{"formula": "ZnPt₄Zr₂Mg", "sg": "R-3m", "case": "R-3m order with 50% unlike pairs", "xc": "SevenNet-0 (machine-learned potential)", "energy measured from that of the R-3m ordering with an unlike-pair fraction of 100% [meV/atom]": 53.80}
{"formula": "AlFe₄VSi₂", "sg": "R-3m", "case": "R-3m order with 50% unlike pairs", "xc": "vdW-DF2", "remark": "doubtful: it includes the strain energy of another functional's geometry", "energy measured from that of the R-3m ordering with an unlike-pair fraction of 100% [meV/atom]": 43.29}